First-principles data

## MgZrRh [P4/nmm]
HSE06 results
N(E) within ~0.2 eV of E_F: 0.371 states/eV per atom

## ordered Hf0.5Ti0.5N(10-10) surface [P-3m1], thickness t = 6.2 Å
PBEsol results
N(E) within ~0.2 eV of E_F: 0.485 states/eV per atom

## Sn4PSe3(100) surface [I4/mmm], thickness t = 14.5 Å
HSE06 results
N(E) within ~0.2 eV of E_F: 0.261 states/eV per atom

## BaPdZnAl(11-20) surface [R3m], thickness t = 10.9 Å
r2SCAN+SOC results
N(E) within ~0.2 eV of E_F: 0.624 states/eV per atom